Simulation summary

InTl in R-3m
functional: MS2
volume: 27 Å³ per atom

Ti4NbN5 in R-3m, +1.6% uniaxial strain along [0001]
functional: DFT-r2SCAN
density of states within about 0.2 eV of the Fermi level: 0.420 states/eV per atom
energy relative to the unstrained cell: 2.735 meV/atom
uniaxial stress, positive in tension: 6.031 GPa

CoWP in Pnma, +1% biaxial strain in the (001) plane, other dimensions held
functional: DFT-PBE
computed band gap: 0.0 eV

SiGe in Pmma, -2% biaxial strain in the (010) plane
functional: DFT-PBEsol
longest distance from Ge to its first shell of neighbours: 2.410 Å
strain normal to the (010) plane: 1.123 %

VNbCN in P3m1, -1.5% biaxial strain in the (0001) plane
functional: SCAN
computed band gap: 0.0 eV

ZrGeSiS6 in P2
functional: SevenNet-l3i5 (machine-learned potential)
lowest optical phonon at the zone centre (negative if imaginary): -63.80 cm⁻¹

Hf8N5 in P-4m2, +1.2% uniaxial strain along [001]
functional: DFT-r2SCAN
density of states within about 0.4 eV of the Fermi level: 0.414 states/eV per atom
uniaxial stress, positive in tension: 3.436 GPa

CaBe2Ge2-type Pd2SrSb2, on the lattice of LaPd2Sb2
functional: DFT-PBE
computed band gap: 0.0 eV
observed: unstrained Pd2SrSb2 (CaBe2Ge2 type, P4/nmm): band gap 0 eV (a metal, no gap)